Relaxed structures from a DFT study of an O vacancy near the interface of Al2O3 on As-terminated In0.5Ga0.5As(001)

They can include metastable forms and reference structures, such as a clean host or a free molecule. Learned potentials proposed many of the starting structures, and made any amorphous part.

A reaction's end (Al58As56Ga24H6In24O80), relaxed in HSE06:
248
Lattice="11.849 0 0 0 11.7451 0 -0.5169 -0.4714 31.2563" pbc="T T T"
As 0.933 0.736 0.224
As 7.951 2.076 0.231
As 4.16 4.715 0.201
As 8.12 7.742 0.269
As 10.659 4.833 0.396
H 5.262 5.746 0.394
As 0.667 6.498 0.491
As 3.469 9.344 0.644
As 9.598 9.69 0.649
In 11.812 2.758 1.561
In 5.796 8.725 1.559
Ga 2.66 11.474 1.602
Ga 8.527 0.005 1.745
In 5.721 2.941 1.678
Ga 2.63 5.72 1.89
Ga 9.01 5.932 1.858
In 11.696 8.607 1.88
As 4.115 1.308 3.013
As 10.092 1.389 3.103
As 7.386 4.411 3.106
As 4.193 7.193 3.176
As 7.253 10.178 3.207
As 1.418 4.123 3.29
As 1.395 10.135 3.294
As 10.144 7.284 3.509
Ga 8.694 2.832 4.575
In 5.659 11.666 4.643
Ga 2.848 2.728 4.674
In 5.719 5.719 4.686
Ga 2.809 8.642 4.67
In 11.591 11.62 4.662
In 11.723 5.647 4.775
Ga 8.655 8.753 4.765
As 1.416 1.299 6.124
As 7.32 1.367 6.078
As 4.129 10.156 6.141
As 4.174 4.21 6.16
As 10.028 4.233 6.157
As 1.451 7.191 6.165
As 7.282 7.231 6.159
As 10.045 10.186 6.199
Ga 8.67 -0.082 7.6
In 5.764 2.777 7.645
In 11.674 2.781 7.598
Ga 2.794 5.708 7.6
Ga 8.673 5.756 7.6
In 5.717 8.705 7.644
In 11.667 8.664 7.614
Ga 2.759 11.592 7.623
As 4.144 1.311 9.097
As 10.06 1.338 9.069
As 1.4 4.279 9.065
As 7.32 4.299 9.097
As 4.131 7.184 9.07
As 10.044 7.211 9.081
As 1.399 10.134 9.1
As 7.327 10.189 9.083
Ga 2.774 2.816 10.523
Ga 8.714 2.826 10.52
In 11.62 5.714 10.544
Ga 2.763 8.627 10.542
In 5.751 -0.125 10.6
In 11.647 -0.127 10.551
In 5.695 5.741 10.579
Ga 8.688 8.714 10.552
As 1.371 1.401 11.982
As 7.351 1.415 12.021
As 10.069 4.22 12.044
As 1.352 7.18 12.006
As 7.294 7.235 12.004
As 4.178 10.062 11.987
As 10.07 10.171 12.044
As 4.119 4.245 12.059
Ga 2.79 -0.131 13.286
Ga 8.643 5.716 13.403
Ga 8.746 -0.014 13.48
Ga 2.664 5.68 13.481
In -0.196 8.668 13.51
In -0.179 2.804 13.597
In 5.782 2.846 13.564
In 5.743 8.649 13.588
As 4.123 1.26 14.802
As 1.425 10.281 14.794
As 4.011 7.122 14.926
As 9.96 7.149 14.867
As 7.385 10.282 14.892
As 10.11 1.359 15.137
As 1.365 4.264 15.142
As 7.301 4.426 15.06
Ga 2.854 8.885 16.235
Ga 8.76 8.784 16.298
In 5.606 -0.193 16.379
Ga 2.759 2.547 16.417
Ga 8.69 2.946 16.481
In 11.501 5.798 16.49
In -0.086 -0.189 16.582
In 5.505 5.726 16.583
As 0.749 8.018 17.424
As 6.567 7.972 17.523
H 8.415 0.328 17.725
As 2.095 0.609 17.802
As 7.308 1.365 17.769
As 4.541 3.524 17.769
As 10.643 9.502 17.861
As 4.664 9.594 17.856
As 9.952 4.519 18.254
H 1.137 7.766 18.866
Al 2.981 3.955 19.459
H 10.804 7.548 19.606
O 9.573 -0.201 19.755
O 1.388 4.679 19.78
O 6.824 5.84 19.816
Al -0.199 3.782 19.869
Al 6.885 7.832 19.929
O -0.028 1.999 20.045
Al 1.538 1.07 20.106
Al 8.557 5.631 20.09
H 11.178 7.084 20.07
Al 7.459 1.735 20.201
O 6.926 9.618 20.186
O 4.516 0.348 20.313
Al 10.367 1.079 20.537
O 9.11 2.373 20.549
O 8.643 7.435 20.502
Al 8.323 10.666 20.519
O 3.803 5.152 20.589
Al 5.625 10.825 20.633
O 2.733 2.497 20.674
O 6.087 2.775 20.719
Al 4.488 1.956 20.762
Al 5.453 5.732 20.893
O 7.121 0.162 20.968
Al 2.136 5.84 21.085
O 5.441 7.499 21.101
O 1.136 -0.121 21.299
O 2.644 7.523 21.433
O 11.055 4.012 21.561
Al 9.854 8.213 21.65
O 0.429 6.401 21.66
O -0.301 8.892 21.893
O 9.145 9.847 21.856
Al 9.284 3.446 22.003
Al 4.148 8.321 22.027
O 4.74 10.037 22.025
O 10.49 0.707 22.295
O 6.259 5.102 22.397
Al 1.101 7.867 22.429
Al 0.655 10.405 22.391
O 4.405 2.637 22.504
Al 6.168 3.303 22.471
O 1.979 4.737 22.519
O 7.795 2.562 22.66
Al 2.7 3.169 22.736
Al 0.187 4.992 22.658
Al 7.962 5.849 22.874
O 9.344 7.093 22.982
O 1.944 9.406 23.056
Al 9.744 10.816 23.214
O 1.216 2.409 23.302
Al 11.392 1.814 23.35
O 10.12 3.018 23.637
Al 4.803 10.972 23.59
O 4.118 7.722 23.729
O 5.901 0.742 23.753
O 11.414 10.729 23.841
O 8.479 -0.011 24.013
Al 7.491 1.456 24.009
O 3.547 0.503 24.123
O 1.254 7.303 24.121
O 7.11 7.021 24.212
O 6.103 3.154 24.316
O -0.388 5.167 24.346
Al 4.639 1.934 24.438
O 8.333 4.84 24.38
O 6.138 9.994 24.374
O 9.05 9.394 24.489
O 3.214 3.282 24.611
Al 8.829 7.668 24.605
Al 2.598 8.566 24.583
Al 5.415 7.178 24.78
Al 9.975 4.275 24.898
O 3.78 9.963 24.863
O -0.038 1.395 25.028
Al 7.725 10.41 24.952
Al 6.683 4.635 25.086
Al 1.527 2.382 25.21
O 5.114 5.475 25.255
Al 0.832 6.083 25.344
Al -0.121 -0.294 25.418
Al 3.033 -0.304 25.679
O 7.912 1.66 25.795
Al 3.603 4.601 25.802
O 1.368 10.731 25.947
O 2.488 5.892 25.956
O 9.593 6.966 25.961
Al 5.333 9.836 25.998
O 0.997 3.675 26.243
O 2.465 1.293 26.28
O 4.946 1.966 26.259
O 5.351 8.076 26.316
O 2.253 8.431 26.338
O 9.873 3.436 26.443
O 10.33 0.027 26.497
Al 9.534 1.652 26.605
O 7.129 10.233 26.591
Al 6.565 2.333 26.74
O 6.827 4.096 26.736
O 0.314 6.702 26.929
O 4.433 11.104 26.878
Al 10.597 7.541 27.252
O 11.16 9.239 27.277
O 3.521 3.844 27.447
Al 1.152 9.543 27.355
Al 3.51 2.026 27.532
Al 2.165 6.975 27.488
Al 1.124 3.646 27.979
Al 10.64 10.811 28.003
Al 5.221 7.605 28.05
Al 9.705 3.696 28.3
Al 6.77 4.835 28.337
O 3.85 6.516 28.257
Al 7.705 10.005 28.257
O 9.387 1.923 28.371
O 6.91 2.01 28.404
O 6.603 6.569 28.43
O 8.417 8.453 28.382
O 0.481 11.113 28.383
O 1.869 2.118 28.616
Al 4.765 11.211 28.641
O 11.367 4.092 28.674
O 1.7 5.274 28.708
O 1.792 8.436 28.671
O 9.06 11.104 28.722
O 8.475 4.899 28.752
O 10.347 6.743 28.836
O 4.72 9.145 28.78
O 4.466 1.327 28.895
Al 3.632 4.876 28.971
O 6.56 11.161 29.004
Al 8.449 6.848 29.101
Al 8.005 0.796 29.197
O 5.44 4.084 29.205
O 2.995 11.028 29.186
Al -0.075 5.72 29.338
Al 1.569 0.448 29.353
Al 3.08 9.266 29.589
Al 5.688 2.343 29.682
H 9.495 9.43 30.475

A reaction's end (Al58As56Ga24H6In24O80), relaxed in HSE06:
248
Lattice="11.849 0 0 0 11.7451 0 -0.5169 -0.4714 31.2563" pbc="T T T"
As 0.924 0.725 0.222
As 4.141 4.703 0.202
As 7.957 2.066 0.265
As 8.116 7.742 0.267
As 10.635 4.801 0.389
H 5.244 5.729 0.414
As 0.64 6.474 0.484
As 3.451 9.324 0.642
As 9.594 9.685 0.656
In 11.796 2.737 1.566
In 5.78 8.712 1.557
Ga 2.644 11.452 1.603
In 5.705 2.923 1.687
Ga 8.518 -0.01 1.758
Ga 8.996 5.914 1.849
Ga 2.609 5.703 1.888
In 11.687 8.586 1.878
As 4.101 1.285 3.01
As 10.086 1.368 3.112
As 7.374 4.396 3.103
As 4.18 7.173 3.169
As 7.243 10.156 3.206
As 1.405 4.103 3.287
As 1.383 10.112 3.294
As 10.132 7.261 3.502
Ga 8.683 2.814 4.572
In 5.649 11.647 4.64
Ga 2.837 2.707 4.67
In 5.706 5.701 4.683
Ga 2.801 8.62 4.665
In 11.584 11.597 4.666
In 11.713 5.627 4.771
Ga 8.646 8.728 4.762
As 1.411 1.274 6.12
As 7.314 1.345 6.071
As 10.021 4.21 6.149
As 4.123 10.131 6.132
As 4.167 4.185 6.154
As 1.444 7.167 6.157
As 7.275 7.206 6.154
As 10.037 10.158 6.195
Ga 8.663 -0.107 7.593
In 5.759 2.752 7.639
In 11.667 2.757 7.589
Ga 2.787 5.682 7.593
Ga 8.669 5.73 7.593
In 11.661 8.636 7.609
In 5.71 8.682 7.636
Ga 2.755 11.565 7.615
As 4.144 1.278 9.085
As 10.058 1.311 9.058
As 1.396 4.249 9.055
As 7.323 4.269 9.086
As 4.128 7.157 9.057
As 10.04 7.181 9.072
As 1.399 10.105 9.09
As 7.321 10.163 9.072
In 11.647 -0.155 10.536
Ga 2.772 2.78 10.507
Ga 8.715 2.794 10.513
In 11.618 5.684 10.535
Ga 2.763 8.599 10.533
Ga 8.684 8.687 10.537
In 5.748 -0.157 10.595
In 5.699 5.715 10.559
As 1.38 1.36 11.969
As 7.354 1.378 12.011
As 4.131 4.207 12.024
As 10.07 4.188 12.035
As 1.357 7.147 11.992
As 7.289 7.212 11.988
As 4.179 10.028 11.983
As 10.068 10.141 12.02
Ga 2.793 -0.169 13.289
Ga 2.686 5.638 13.445
Ga 8.639 5.693 13.38
Ga 8.753 -0.053 13.469
In 5.782 2.815 13.542
In -0.198 8.641 13.483
In -0.171 2.762 13.578
In 5.743 8.615 13.59
As 4.139 1.225 14.795
As 9.967 7.12 14.835
As 1.418 10.235 14.787
As 4.006 7.078 14.914
As 7.396 10.243 14.891
As 7.298 4.394 15.029
As 10.12 1.312 15.111
As 1.411 4.213 15.093
Ga 2.837 8.834 16.229
Ga 8.778 8.746 16.293
In 5.619 -0.228 16.379
Ga 2.768 2.493 16.413
Ga 8.725 2.93 16.431
In 11.554 5.75 16.394
In -0.088 -0.242 16.577
In 5.507 5.682 16.563
As 0.731 7.955 17.44
As 6.532 7.941 17.514
H 8.427 0.328 17.729
As 7.324 1.369 17.746
As 2.097 0.569 17.803
As 4.539 3.492 17.785
As 4.619 9.572 17.831
As 10.649 9.457 17.871
As 9.985 4.495 18.095
H 1.058 7.652 18.888
Al 3 4.014 19.462
O 9.598 -0.148 19.746
Al 8.909 6.116 19.69
O 1.41 4.73 19.797
Al -0.219 3.869 19.883
Al 6.917 7.97 19.912
O -0.023 2.071 19.979
O 7.137 5.986 19.997
Al 1.531 1.13 20.084
O 6.883 9.746 20.147
Al 7.482 1.798 20.17
O 8.752 7.877 20.199
O 4.535 0.422 20.309
Al 10.394 1.142 20.509
O 9.122 2.442 20.546
Al 8.336 10.724 20.501
O 3.891 5.211 20.558
Al 4.511 2.042 20.72
O 2.741 2.549 20.672
O 6.127 2.849 20.716
H 10.174 6.008 20.668
Al 5.647 10.934 20.684
Al 5.588 5.776 20.849
O 7.157 0.245 20.988
Al 2.192 5.888 21.09
O 5.496 7.545 21.082
O 1.077 -0.05 21.281
O 2.683 7.577 21.423
O 11.102 3.938 21.639
Al 9.845 8.285 21.571
O 0.486 6.42 21.654
O -0.299 8.914 21.835
H 8.741 4.842 21.92
O 9.148 9.933 21.865
Al 4.192 8.355 22.014
O 4.756 10.088 22.036
Al 9.359 3.289 22.118
O 10.464 0.851 22.294
O 6.303 5.125 22.397
Al 1.114 7.906 22.394
Al 0.637 10.44 22.354
O 4.435 2.674 22.492
Al 6.19 3.324 22.482
O 2.04 4.78 22.524
O 7.807 2.56 22.703
Al 2.734 3.2 22.729
Al 0.232 5.017 22.654
O 9.193 7.172 22.877
Al 7.892 5.886 22.972
O 1.927 9.46 23.037
Al 9.722 10.889 23.217
O 1.251 2.464 23.313
Al 11.437 1.872 23.371
Al 4.8 11.003 23.611
O 4.127 7.761 23.723
O 5.898 0.764 23.788
O 10.13 3.024 23.759
O 11.398 10.787 23.802
O 8.476 0.04 24.054
O 3.543 0.538 24.139
Al 7.475 1.492 24.066
O 1.256 7.361 24.102
O 7.087 7.066 24.249
O 6.114 3.174 24.334
O -0.376 5.211 24.339
O 6.138 10.02 24.387
Al 4.644 1.958 24.466
O 8.318 4.886 24.454
O 9.054 9.443 24.491
O 3.243 3.298 24.627
Al 8.816 7.726 24.568
Al 2.59 8.614 24.565
Al 5.393 7.2 24.803
O 3.779 9.994 24.865
O 0.023 1.402 25.023
Al 9.984 4.341 24.955
Al 7.723 10.445 24.966
Al 6.675 4.635 25.15
Al 1.562 2.397 25.221
O 5.113 5.493 25.276
Al 0.832 6.153 25.325
Al -0.119 -0.275 25.401
Al 3.033 -0.282 25.692
O 7.905 1.689 25.846
Al 3.594 4.621 25.818
O 2.479 5.914 25.946
O 9.631 7.001 25.89
O 1.366 10.742 25.93
Al 5.334 9.857 26.009
O 2.48 1.307 26.31
O 4.955 1.979 26.287
O 1.013 3.675 26.258
O 5.337 8.101 26.333
O 2.256 8.451 26.326
O 10.343 0.075 26.495
O 9.871 3.481 26.493
Al 9.535 1.695 26.634
O 7.129 10.252 26.602
Al 6.561 2.34 26.803
O 6.808 4.102 26.791
O 0.311 6.738 26.92
O 4.432 11.116 26.894
Al 10.586 7.573 27.231
O 11.155 9.27 27.261
Al 1.151 9.56 27.343
O 3.528 3.865 27.463
Al 2.166 6.995 27.483
Al 3.516 2.044 27.56
Al 1.127 3.66 27.99
Al 10.65 10.844 27.995
Al 5.218 7.626 28.066
O 3.848 6.534 28.26
Al 7.718 10.018 28.26
O 9.392 1.941 28.404
Al 9.709 3.717 28.357
Al 6.764 4.858 28.382
O 6.6 6.593 28.444
O 8.435 8.461 28.355
O 0.493 11.131 28.374
O 6.915 2.026 28.461
O 1.877 2.139 28.64
O -0.47 4.112 28.694
O 1.701 5.305 28.7
O 1.79 8.456 28.662
O 9.07 11.118 28.723
Al 4.77 11.219 28.658
O 8.472 4.926 28.78
O 10.349 6.76 28.814
O 4.718 9.164 28.799
O 4.474 1.339 28.917
Al 3.627 4.898 28.984
O 6.57 11.166 29.016
Al 8.456 6.868 29.108
Al 8.012 0.801 29.229
O 5.436 4.102 29.243
O 3 11.044 29.205
Al -0.064 5.752 29.322
Al 1.573 0.461 29.361
Al 3.072 9.281 29.595
Al 5.68 2.359 29.727
H 9.487 9.437 30.483

A reaction's end (Al58As56Ga24H4In24O80), relaxed in HSE06:
246
Lattice="11.849 0 0 0 11.7451 0 -0.5169 -0.4714 31.2563" pbc="T T T"
As 0.935 0.737 0.219
As 7.95 2.08 0.227
As 4.155 4.715 0.194
As 8.121 7.744 0.266
As 10.659 4.831 0.393
H 5.257 5.745 0.388
As 0.666 6.498 0.491
As 3.467 9.342 0.633
As 9.599 9.692 0.647
In 11.814 2.756 1.56
In 5.793 8.727 1.556
Ga 2.659 11.47 1.598
Ga 8.527 0.007 1.743
In 5.72 2.94 1.675
Ga 2.63 5.718 1.889
Ga 9.01 5.931 1.855
In 11.695 8.607 1.881
As 4.115 1.305 3.012
As 10.093 1.388 3.104
As 7.386 4.41 3.105
As 4.193 7.193 3.176
As 7.253 10.177 3.206
As 1.419 4.121 3.291
As 1.396 10.133 3.295
As 10.143 7.281 3.509
Ga 8.694 2.83 4.577
In 5.66 11.665 4.644
Ga 2.849 2.725 4.675
In 5.718 5.717 4.687
Ga 2.809 8.639 4.673
In 11.591 11.617 4.665
In 11.724 5.645 4.777
Ga 8.654 8.75 4.766
As 1.417 1.295 6.127
As 7.321 1.363 6.083
As 4.131 10.153 6.145
As 4.175 4.205 6.163
As 10.03 4.23 6.16
As 1.451 7.187 6.17
As 7.283 7.227 6.162
As 10.045 10.182 6.203
Ga 8.67 -0.087 7.606
In 11.675 2.777 7.603
Ga 2.795 5.701 7.606
Ga 8.674 5.752 7.605
In 5.718 8.701 7.649
In 11.666 8.659 7.621
Ga 2.76 11.588 7.628
In 5.764 2.773 7.65
As 4.145 1.305 9.105
As 10.063 1.333 9.075
As 1.403 4.269 9.075
As 7.322 4.293 9.103
As 4.133 7.178 9.076
As 10.044 7.205 9.09
As 1.401 10.129 9.107
As 7.327 10.183 9.092
Ga 2.775 2.805 10.539
Ga 8.716 2.82 10.527
Ga 2.763 8.62 10.549
In 5.748 -0.134 10.611
In 11.648 -0.134 10.559
In 5.697 5.735 10.586
In 11.622 5.706 10.551
Ga 8.688 8.708 10.563
As 1.375 1.384 12.001
As 7.354 1.406 12.027
As 1.355 7.173 12.015
As 7.292 7.23 12.016
As 4.175 10.052 12.002
As 4.121 4.242 12.069
As 10.073 4.211 12.053
As 10.074 10.163 12.054
Ga 2.784 -0.154 13.316
Ga 8.647 5.712 13.408
Ga 8.749 -0.022 13.489
Ga 2.667 5.677 13.495
In -0.192 8.659 13.522
In -0.176 2.793 13.608
In 5.784 2.836 13.568
In 5.739 8.642 13.607
As 4.126 1.251 14.811
As 1.419 10.254 14.838
As 9.96 7.145 14.876
As 7.391 10.274 14.903
As 4.001 7.122 14.953
As 10.118 1.342 15.147
As 1.367 4.26 15.149
As 7.305 4.418 15.062
Ga 8.766 8.779 16.317
Ga 2.839 8.864 16.301
In 5.61 -0.2 16.387
Ga 2.76 2.541 16.421
Ga 8.694 2.933 16.475
In 11.505 5.797 16.494
In -0.103 -0.221 16.62
In 5.509 5.716 16.582
As 0.72 7.99 17.51
As 6.572 7.962 17.525
H 8.419 0.323 17.729
As 2.093 0.603 17.802
As 7.313 1.362 17.77
As 4.56 3.509 17.763
As 10.62 9.481 17.92
As 4.682 9.593 17.884
As 9.971 4.509 18.248
H 1.034 7.693 18.962
Al 3.006 3.958 19.45
O 9.591 -0.185 19.75
O 1.411 4.681 19.756
O 6.896 5.873 19.848
Al -0.179 3.792 19.861
Al 6.945 7.83 19.917
O -0.015 2.011 20.041
Al 1.548 1.08 20.102
Al 8.636 5.649 20.086
Al 7.467 1.741 20.199
O 6.963 9.61 20.186
O 4.527 0.349 20.317
O 8.788 7.452 20.43
Al 10.38 1.095 20.532
O 9.117 2.384 20.546
Al 8.344 10.677 20.511
O 3.827 5.168 20.568
Al 5.637 10.817 20.612
O 2.746 2.507 20.665
O 6.094 2.781 20.716
Al 4.497 1.957 20.764
Al 5.483 5.743 20.881
O 7.13 0.162 20.952
Al 2.142 5.857 21.046
O 5.476 7.507 21.092
O 1.136 -0.104 21.297
O 2.66 7.534 21.407
O 11.069 4.017 21.552
O 0.417 6.426 21.594
Al 9.865 8.241 21.664
O -0.294 8.903 21.851
O 9.15 9.868 21.864
Al 9.294 3.455 22.001
Al 4.17 8.322 22.008
O 4.755 10.037 22.012
O 10.495 0.722 22.292
O 6.271 5.106 22.39
Al 1.109 7.878 22.384
Al 0.652 10.415 22.378
O 4.408 2.654 22.499
Al 6.173 3.31 22.467
O 1.979 4.766 22.492
Al 0.187 5.034 22.628
O 7.801 2.571 22.654
Al 2.703 3.198 22.724
Al 7.97 5.844 22.873
O 9.319 7.12 22.976
O 1.941 9.415 23.033
Al 9.743 10.846 23.212
Al 11.404 1.836 23.335
O 1.226 2.43 23.288
O 10.126 3.027 23.633
Al 4.806 10.982 23.574
O 5.902 0.757 23.74
O 4.119 7.729 23.712
O 11.411 10.725 23.831
O 8.479 0.008 24.017
Al 7.49 1.474 24.009
O 3.551 0.513 24.111
O 1.255 7.307 24.078
O 7.101 7.012 24.222
O 6.111 3.164 24.313
O -0.389 5.188 24.321
Al 4.639 1.946 24.428
O 8.34 4.845 24.379
O 6.137 10.009 24.367
O 9.042 9.405 24.493
O 3.214 3.297 24.601
Al 8.812 7.68 24.608
Al 2.595 8.575 24.556
Al 5.405 7.181 24.775
O 3.777 9.971 24.846
Al 9.984 4.286 24.89
O -0.025 1.398 25.005
Al 7.723 10.425 24.95
Al 6.685 4.654 25.081
Al 1.532 2.392 25.196
O 5.106 5.48 25.249
Al 0.829 6.106 25.317
Al -0.12 -0.285 25.404
Al 3.033 -0.295 25.664
O 7.908 1.671 25.795
Al 3.597 4.61 25.795
O 2.48 5.9 25.938
O 1.368 10.741 25.935
O 9.584 6.973 25.957
Al 5.328 9.844 25.986
O 0.99 3.677 26.232
O 2.467 1.302 26.267
O 4.943 1.979 26.251
O 5.342 8.086 26.306
O 2.241 8.435 26.31
O 9.875 3.446 26.437
O 10.333 0.044 26.486
Al 9.53 1.664 26.601
O 7.123 10.239 26.586
Al 6.561 2.349 26.736
O 6.826 4.112 26.731
O 0.309 6.716 26.904
O 4.428 11.111 26.868
Al 10.596 7.549 27.242
O 11.155 9.249 27.264
Al 1.148 9.55 27.336
O 3.512 3.854 27.44
Al 3.506 2.034 27.524
Al 2.158 6.983 27.469
Al 1.119 3.653 27.967
Al 5.216 7.614 28.041
Al 10.639 10.822 27.991
O 3.844 6.523 28.242
Al 9.702 3.707 28.294
Al 6.767 4.848 28.333
Al 7.702 10.014 28.251
O 9.382 1.934 28.365
O 6.905 2.024 28.4
O 6.599 6.582 28.425
O 8.417 8.463 28.379
O 0.479 11.12 28.373
O 1.865 2.124 28.606
O 1.794 8.446 28.65
Al 4.763 11.22 28.631
O 11.364 4.099 28.669
O 8.472 4.911 28.747
O 1.692 5.286 28.696
O 9.058 11.115 28.709
O 10.351 6.752 28.828
O 4.717 9.155 28.771
O 4.463 1.336 28.885
Al 3.625 4.886 28.962
O 6.557 11.172 28.996
Al 8.449 6.858 29.096
Al 8 0.806 29.189
O 5.434 4.095 29.198
O 2.994 11.037 29.18
Al 1.567 0.455 29.344
Al -0.077 5.724 29.338
Al 3.076 9.275 29.578
Al 5.681 2.353 29.676
H 9.496 9.433 30.474
